DFT results

According to LAK on r2SCAN geometries, an In atom (bonded to 6 O; 3.54 Å from the defect) (the higher in coupling of 2 such) at an O vacancy with one H 2.1 Å away (charge -1; as H on metal; the missing O was bonded to 1 In and 3 Zn; the metals nearest to the vacant site are Zn at 1.6 Å, Zn at 1.9 Å, In at 2.0 Å, Zn at 2.7 Å and Zn at 3.3 Å) in amorphous phase of In-Ga-Zn-O with 3:1:1 cation stoichiometry (remark: such values missed their lab check, which had only other elements; a learned potential made the glass; it may ionize in a larger cell; metals trap two of the electrons, and in HSE06 such forms are almost never as stable as charge +1) has a quadrupole coupling C_Q of ¹¹⁵In of 216 MHz.

According to rev-vdW-DF2//r2SCAN+rVV10, the removal of one surface atom as SrCl2(g) on tetragonal SrTiO3(001), SrO-ended, hydroxylated and restructured, bearing OH bridged between two Sr as well as lattice OH, with 5.0 HCl nm⁻² adsorbed (simulation cell with a 1.21 nm² cross-section parallel to the surface) (remark: not checked against measurements; a rebuilt layer, which a real surface needn't reach; an upper bound) has a removal energy (at the easiest site found, with any ligands taken from the surface) of 3.95 eV.

According to r2SCAN on HSE06 geometries, Co replacing Hf (Co_Hf) in ordered Hf0.5Zr0.5O2 [#7] (polar orthorhombic phase, Hf and Zr in alternate (001) planes, charge -1, spin 2, about C1 symmetry, nucleus: O with 1 Co at 2.01 Å, 1 Hf at 2.02 Å and 1 Zr at 2.13 Å, 2.01 Å from the atom with the most spin) (remark: in a test radical the isotropic part was over 25% off the all-electron value) has an isotropic ¹⁷O hyperfine coupling a of -16.3 MHz and an axial ¹⁷O hyperfine coupling b (A∥ = a + 2b) of -3.96 MHz.

At the r2SCAN+rVV10//rev-vdW-DF2 level, the reaction SiH3Cl* → SiH3* + Cl* on Si-terminated IrSi(011) (axes b < a < c) precovered with 19.1 Ir per nm² (1.57 nm² of surface per periodic cell) (remark: the same calculation in rev-vdW-DF2 missed its lab check on clean surfaces' barriers; it may split as it lands; the path may rise further; only an estimate, as no saddle converged; a reactant or product has no intact minimum; further bonds break past the saddle) shows an activation barrier from the adsorbed reactant of 0.21 eV.

At the r2SCAN level, the O self-interstitial (O_i) in monoclinic ZrO2 (net magnetization 0 μB (q = 0), 1 μB (q = -1)) (remark: one charge is never the lowest (negative U); this method missed its lab check) shows a transition level above valence band (0/-1) of 1.99 eV and a transition level below conduction band (0/-1) of 2.16 eV.

According to HSE06, a Zn–Zr defect pair (Zn_Al–Zr_Al) in AlN (charge -1, spin 1/2, about Cs symmetry, nucleus: Zr with 5 N at 1.99 to 2.70 Å, part of the defect and with the most spin) (remark: hardly checked against measurements for such a metal; the orbital term is left out, and may be large; the isotropic part lacks core polarization) has an axial ⁹¹Zr hyperfine coupling b (A∥ = a + 2b) of 19.3 MHz.

According to r2SCAN+rVV10//rev-vdW-DF2, CCHCHO/Pt(111) (remark: the same calculation in rev-vdW-DF2 missed its lab check) has a formation energy (against CH4(g), H2O(g) and H2(g)) of 3.81 eV.

At the harmonic transition-state theory on r2SCAN+rVV10//rev-vdW-DF2 level, the reaction Al(CH3)3I* → Al(CH3)3* + I* on Al/Cu-terminated θ-CuAl2(101) (remark: the same calculation in rev-vdW-DF2 missed its lab check on barriers; only an estimate, as no saddle converged) shows a log10 of the forward rate constant in s⁻¹ (200 °C) of 11.7, a log10 of the forward rate constant in s⁻¹ (300 °C) of 11.9, a log10 of the forward rate constant in s⁻¹ (400 °C) of 12.0 and a log10 of the backward rate constant in s⁻¹ (300 °C, per site at unit coverages) of 7.5.

According to r2SCAN+rVV10, one F guest atom on free-standing monolayer 1H-MoS2 with a top-and-bottom pair of V_S (closest possible) (remark: barely checked against measurements) has a binding energy (at its deepest site, against the free atom, positive if bound) of 4.68 eV, an energy relative to ½ F2 (at its deepest site) of -3.84 eV and an energy relative to an adatom on the pristine sheet (at its deepest site) of -3.30 eV.

At the PBEsol ΔSCF on r2SCAN+rVV10 geometries level, a surface F atom (bonded to Hf; 0.5 Å below the adsorbate-free surface's top heavy atom) beside intact adsorbed H2S on fluorinated monoclinic HfO2(-111), with 18.3 F per nm² (coverage 0.76 per nm²) (remark: its lab check passed, but had no case like this; the surface is metastable, as it has a lower form; a bond of the surface opens) shows a core-level F 1s binding energy (from the vacuum level of the adsorbate-free surface, calibrated to one measured line) of 691.07 eV.

At the HSE06 level, a Cd–Fe defect pair (Cd_Ga–Fe_Ga) in GaN (charge -1, spin 5/2, about Cs symmetry, nucleus: Fe with 4 N at 1.90 to 1.99 Å, part of the defect and with the most spin) (remark: transition-metal guests' couplings missed their lab check; the orbital term is left out, and may be large) shows a principal ⁵⁷Fe hyperfine value (smallest in size) of -15.0 MHz, a principal ⁵⁷Fe hyperfine value (middle in size) of -15.0 MHz, a principal ⁵⁷Fe hyperfine value (largest in size) of -15.6 MHz and a core-polarization part of the isotropic ⁵⁷Fe hyperfine coupling of -27.2 MHz.

According to rev-vdW-DF2, inward diffusion of Cl at the Rh(111) surface (1.8 Cl atoms/nm², from its most stable site on the surface to that 2.15 to 4.3 Å deep) (remark: not checked against measurements; the saddle leads to a state with a displaced host atom) has a rate prefactor (300 °C) of 1.1e+12 s⁻¹.